Computed values

Task: estimate the LAK on r2SCAN geometries result for an O atom (bonded to 2 In and 1 Ga; 3.68 Å from the defect) at an O vacancy holding two H (charge +2; as one H on metal and a hydroxyl; the missing O was bonded to 1 In and 2 Ga; nearest metals In at 2.0 Å, Ga at 2.2 Å, Ga at 2.2 Å, Ga at 3.2 Å and In at 3.3 Å) in amorphous In-Ga mixed oxide with a molar In-to-Ga ratio of 1:1 (remark: such values missed their lab check; a learned potential made the glass; the structure isn't a minimum in HSE06).
Answer: ¹⁷O C_Q 4.44 MHz

Q: What does HSE06 on r2SCAN geometries give for an O atom (bonded to 1 In, 1 Ga and 1 Zn; 3.38 Å from the defect) at interstitial H (charge -1; as a hydroxyl; nearest metals Ga at 2.5 Å, Ga at 2.5 Å, Zn at 2.6 Å, Zn at 3.0 Å and In at 3.3 Å) in InGaZnO4 with an amorphous structure (remark: such values missed their lab check; a learned potential made the glass; it may ionize in a larger cell; metals trap two of the electrons, and in HSE06 such forms are almost never as stable as charge +1; includes a lasting rearrangement of the glass)?
A: The ¹⁷O C_Q is 5.41 MHz.

Task: estimate the LAK on r2SCAN geometries result for an O atom (bonded to 2 In and 2 Zn; 2.68 Å from the defect) at interstitial H (charge -1; as a hydroxyl; nearest metals Zn at 2.6 Å, In at 2.7 Å, In at 2.8 Å, Zn at 2.9 Å and Zn at 2.9 Å) in amorphous In-Zn mixed oxide with a molar In-to-Zn ratio of 1:3 (remark: such values missed their lab check; a learned potential made the glass; it may ionize in a larger cell; metals trap two of the electrons, and in HSE06 such forms are almost never as stable as charge +1).
Answer: ¹⁷O C_Q 3.17 MHz

Q: What does DFT (r2SCAN) give for an O atom (bonded to 2 In and 2 Zn at 2.01 to 2.15 Å) in amorphous In-Ga-Zn oxide (In:Ga:Zn = 5:1:3) (defect-free, quenched sample 3) (remark: such values missed their lab check; a learned potential made the glass)?
A: The ¹⁷O C_Q is -2.28 MHz and the electric field gradient asymmetry parameter is 0.65.

Task: estimate the HSE06 on r2SCAN geometries result for an O atom (bonded to 2 In and 2 Zn; 3.67 Å from the defect) (the lower in coupling of 2 such) at interstitial H (charge -1; as H on metal; nearest metals Zn at 1.6 Å, In at 2.0 Å, Zn at 2.8 Å, Zn at 3.5 Å and Zn at 3.6 Å) in amorphous InGaZnO_x (In/Ga/Zn molar ratio 2/1/2) (remark: such values missed their lab check; a learned potential made the glass; usually not the lowest form at this charge; the sign means little, as η is near 1).
Answer: ¹⁷O C_Q 2.77 MHz

Task: estimate the DFT (r2SCAN) result for an O atom (bonded to 4 In; 2.65 Å from the defect) at an O vacancy holding one H (charge -1; as H on metal; the missing O was bonded to 2 In and 1 Ga; nearest metals In at 1.7 Å, In at 1.8 Å, In at 2.1 Å, In at 3.0 Å and In at 3.6 Å) in amorphous InGaZnO_x (In/Ga/Zn molar ratio 4/1/1) (remark: such values missed their lab check; a learned potential made the glass; it may ionize in a larger cell; metals trap two of the electrons, and in HSE06 such forms are almost never as stable as charge +1).
Answer: ¹⁷O C_Q 1.96 MHz and electric field gradient asymmetry parameter 0.56

Q: What does DFT (r2SCAN) give for an O atom (bonded to 4 In; 3.25 Å from the defect) at an O vacancy (charge 0; the missing O was bonded to 4 In; nearest metals In at 1.8 Å, In at 2.0 Å, In at 2.8 Å, In at 2.8 Å and In at 3.7 Å) in amorphous In-Zn mixed oxide with a molar In-to-Zn ratio of 5:1 (remark: such values missed their lab check; a learned potential made the glass; the structure isn't a minimum in HSE06; it may ionize in a larger cell; includes a lasting rearrangement of the glass)?
A: The ¹⁷O C_Q is 1.71 MHz and the electric field gradient asymmetry parameter is 0.74.

Task: estimate the LAK on r2SCAN geometries result for an O atom (bonded to 3 Ga at 1.85 to 1.95 Å) in amorphous In-Ga-Zn oxide (In:Ga:Zn = 1:2:1) (defect-free, quenched sample 4) (remark: such values missed their lab check; a learned potential made the glass).
Answer: ¹⁷O C_Q 5.66 MHz

Q: What does r2SCAN with semicore states give for an O atom (bonded to 1 In, 1 Ga and 1 Zn at 1.81 to 2.05 Å) in amorphous InGaZnO_x (In/Ga/Zn molar ratio 2/2/1) (defect-free quenched configuration #3) (remark: such values missed their lab check; a learned potential made the glass)?
A: The ¹⁷O C_Q is 5.98 MHz.

Q: What does DFT (r2SCAN) give for an O atom (bonded to 3 In; to 4 In without the defect; 3.79 Å from the defect) at an O vacancy (charge +2; the missing O was bonded to 2 In and 2 Zn; nearest metals Zn at 2.0 Å, In at 2.4 Å, In at 2.4 Å, Zn at 3.0 Å and Ga at 3.4 Å) in amorphous InGaZnO_x (In/Ga/Zn molar ratio 1/1/2) (remark: such values missed their lab check; a learned potential made the glass; includes a lasting rearrangement of the glass)?
A: The ¹⁷O C_Q is 4.55 MHz and the electric field gradient asymmetry parameter is 0.07.

Q: What does DFT (r2SCAN) give for an O atom (bonded to 1 Ga and 3 Zn; 2.72 Å from the defect) at an O vacancy holding one H (charge -1; as H on metal; the missing O was bonded to 1 In, 1 Ga and 2 Zn; nearest metals Zn at 1.6 Å, In at 1.6 Å, Zn at 2.1 Å, Zn at 2.4 Å and Ga at 2.9 Å) in amorphous InGaZnO_x (In/Ga/Zn molar ratio 1/1/4) (remark: such values missed their lab check; a learned potential made the glass; it may ionize in a larger cell; metals trap two of the electrons, and in HSE06 such forms are almost never as stable as charge +1)?
A: The ¹⁷O C_Q is -2.61 MHz and the electric field gradient asymmetry parameter is 0.63.

Task: estimate the r2SCAN with semicore states result for an O atom (bonded to 2 In and 1 Zn at 2.02 to 2.18 Å) in amorphous InGaZnO_x (In/Ga/Zn molar ratio 3/1/2) (defect-free quenched configuration #4) (remark: such values missed their lab check; a learned potential made the glass).
Answer: ¹⁷O C_Q 4.84 MHz

Q: What does HSE06 on r2SCAN geometries give for an O atom (bonded to 2 In and 2 Zn; 2.44 Å from the defect) at an O vacancy holding two H (charge 0; as two H on metals; the missing O was bonded to 1 In, 1 Ga and 2 Zn; nearest metals In at 1.9 Å, Ga at 2.0 Å, Zn at 2.1 Å, Zn at 2.2 Å and Zn at 3.6 Å) in amorphous InGaZnO_x (In/Ga/Zn molar ratio 2/1/1) (remark: such values missed their lab check; a learned potential made the glass)?
A: The ¹⁷O C_Q is -1.90 MHz.

Q: What does DFT (r2SCAN) give for an O atom (bonded to 4 In; to 5 In without the defect; 2.65 Å from the defect) at an O vacancy holding two H (charge 0; as two H on metals; the missing O was bonded to 4 In; nearest metals In at 2.1 Å, In at 2.2 Å, In at 2.6 Å, In at 2.6 Å and In at 3.5 Å) in amorphous In-Ga mixed oxide with a molar In-to-Ga ratio of 2:1 (remark: such values missed their lab check; a learned potential made the glass)?
A: The ¹⁷O C_Q is -1.75 MHz and the electric field gradient asymmetry parameter is 0.40.

Task: estimate the HSE06 on r2SCAN geometries result for an O atom (bonded to 3 In and 1 Zn; 2.85 Å from the defect) at interstitial H (charge -1; as H on metal; nearest metals In at 1.7 Å, In at 1.9 Å, In at 2.7 Å, In at 2.8 Å and In at 3.4 Å) in amorphous In-Zn mixed oxide with a molar In-to-Zn ratio of 1:1 (remark: such values missed their lab check; a learned potential made the glass; usually not the lowest form at this charge; the sign means little, as η is near 1).
Answer: ¹⁷O C_Q -2.74 MHz

Q: What does DFT (r2SCAN) give for an O atom (bonded to 4 Ga; 3.16 Å from the defect) at an O vacancy holding one H (charge +1; as H on metal; the missing O was bonded to 3 Ga; nearest metals Ga at 1.7 Å, Ga at 1.9 Å, Ga at 2.1 Å, Ga at 3.3 Å and Ga at 3.4 Å) in Ga2O3 with an amorphous structure (remark: such values missed their lab check; a learned potential made the glass)?
A: The ¹⁷O C_Q is 2.60 MHz and the electric field gradient asymmetry parameter is 0.50.

Q: What does HSE06 on r2SCAN geometries give for an O atom (bonded to 4 In; 2.85 Å from the defect) at an O vacancy holding one H (charge +1; as H on metal; the missing O was bonded to 3 In; nearest metals In at 2.0 Å, In at 2.1 Å, In at 2.2 Å, In at 3.2 Å and Ga at 3.6 Å) in amorphous InGaZnO_x (In/Ga/Zn molar ratio 3/1/1) (remark: such values missed their lab check; a learned potential made the glass)?
A: The ¹⁷O C_Q is 2.33 MHz.

Q: What does LAK on r2SCAN geometries give for an O atom (bonded to 4 In; 3.14 Å from the defect) at an O vacancy (charge +2; the missing O was bonded to 4 In; nearest metals In at 2.2 Å, In at 2.4 Å, In at 2.4 Å, In at 2.7 Å and In at 4.0 Å) in In2O3 with an amorphous structure (remark: such values missed their lab check; a learned potential made the glass)?
A: The ¹⁷O C_Q is 1.51 MHz.

Task: estimate the HSE06 on r2SCAN geometries result for an O atom (bonded to 3 Ga at 1.83 to 1.88 Å) in amorphous InGaZnO_x (In/Ga/Zn molar ratio 1/3/2) (defect-free quenched configuration #1) (remark: such values missed their lab check; a learned potential made the glass).
Answer: ¹⁷O C_Q 5.54 MHz

Q: What does HSE06 on r2SCAN geometries give for an O atom (bonded to 2 Ga and 2 Zn; 2.81 Å from the defect) at an O vacancy holding one H (charge -1; as H on metal; the missing O was bonded to 2 Ga and 2 Zn; nearest metals Ga at 1.8 Å, Zn at 2.6 Å, Zn at 2.8 Å, Zn at 3.3 Å and Zn at 3.4 Å) in amorphous Ga-Zn mixed oxide with a molar Ga-to-Zn ratio of 1:2 (remark: such values missed their lab check; a learned potential made the glass; metals trap two of the electrons, and in HSE06 such forms are almost never as stable as charge +1; includes a lasting rearrangement of the glass; the sign means little, as η is near 1)?
A: The ¹⁷O C_Q is 2.61 MHz.

Q: What does HSE06 on r2SCAN geometries give for an O atom (bonded to 2 In and 1 Ga at 1.85 to 2.12 Å) in amorphous InGaZnO_x (In/Ga/Zn molar ratio 3/2/1) (defect-free quenched configuration #1) (remark: such values missed their lab check; a learned potential made the glass)?
A: The ¹⁷O C_Q is 5.51 MHz.

Q: What does LAK on r2SCAN geometries give for an O atom (bonded to 2 Ga and 1 Zn at 1.84 to 2.01 Å) in amorphous Ga-Zn mixed oxide with a molar Ga-to-Zn ratio of 2:1 (defect-free quenched configuration #2) (remark: such values missed their lab check; a learned potential made the glass)?
A: The ¹⁷O C_Q is 5.01 MHz.

Task: estimate the HSE06 on r2SCAN geometries result for an O atom (bonded to 1 Ga and 2 Zn; 3.12 Å from the defect) at an O vacancy holding one H (charge -1; as H on metal; the missing O was bonded to 1 Ga and 3 Zn; nearest metals Zn at 1.4 Å, Zn at 1.4 Å, Zn at 1.6 Å, Zn at 3.4 Å and Zn at 3.4 Å) in amorphous InGaZnO_x (In/Ga/Zn molar ratio 1/3/6) (remark: such values missed their lab check; a learned potential made the glass; metals trap two of the electrons, and in HSE06 such forms are almost never as stable as charge +1).
Answer: ¹⁷O C_Q 5.00 MHz

Q: What does LAK on r2SCAN geometries give for an O atom (neighbours Ga at 1.87 Å (which has 4 O), Zn at 2.01 Å (4 O), In at 2.09 Å (5 O); 2.37 Å from the defect) at an O vacancy (charge +2; the missing O was bonded to 2 In and 1 Zn; nearest metals Zn at 2.1 Å, In at 2.4 Å, In at 2.4 Å, Zn at 3.0 Å and In at 3.3 Å) in amorphous InGaZnO_x (In/Ga/Zn molar ratio 5/1/6) (remark: such values missed their lab check; a learned potential made the glass; includes a lasting rearrangement of the glass)?
A: The ¹⁷O C_Q is 2.28 MHz and the electric field gradient asymmetry parameter is 0.74.

Q: What does DFT (r2SCAN) give for an O atom (bonded to 1 In and 2 Ga; 3.10 Å from the defect) at interstitial H (charge +1; as a hydroxyl; nearest metals In at 2.8 Å, Ga at 2.9 Å, In at 2.9 Å, In at 3.1 Å and In at 3.1 Å) in amorphous In-Ga mixed oxide with a molar In-to-Ga ratio of 3:1 (remark: such values missed their lab check; a learned potential made the glass; includes a lasting rearrangement of the glass)?
A: The ¹⁷O C_Q is 5.42 MHz and the electric field gradient asymmetry parameter is 0.53.

Q: What does HSE06 on r2SCAN geometries give for an O atom (bonded to 1 In, 2 Ga and 1 Zn; 3.24 Å from the defect) at an O vacancy holding one H (charge +1; as H on metal; the missing O was bonded to 3 In; nearest metals In at 2.0 Å, In at 2.2 Å, In at 2.2 Å, Ga at 3.0 Å and Zn at 3.1 Å) in amorphous InGaZnO_x (In/Ga/Zn molar ratio 4/2/3) (remark: such values missed their lab check; a learned potential made the glass)?
A: The ¹⁷O C_Q is -1.79 MHz.